DFT results

Hf₂PtSe₄Te₂ (space group Cm), 2D sheet, 2 monolayers; HSE06+D3 (remark: doubtful); EA: 4.44 eV
CsGaBiH(112̄0) surface (space group P3m1), d_slab = 6.8 Å; DFT-r2SCAN; EA: 2.37 eV
Hf₃Zr₂S₈Te₂ (space group Cm), 2D sheet, 1 ML; vdW-DF-C09; EA: 5.18 eV
FeSeS(010) surface (space group P2₁/c), d_slab = 8.3 Å; DFT-PBEsol; EA: 4.59 eV
Cs₂LaAgI₆, thin (101̄0)-oriented layer, ~7 Å thick; SG4; EA: 2.24 eV
Bi₂Te₂Se(001) surface (space group P2₁/m), d_slab = 11.9 Å; SG4; EA: 3.83 eV
SnPtSe4 (space group C2/m), sheet, 3 layers; DFT-HSE06; EA: 4.75 eV
CaHSBr(112̄0) surface (space group P6₃mc), d_slab = 10.8 Å; DFT-r2SCAN; EA: 1.77 eV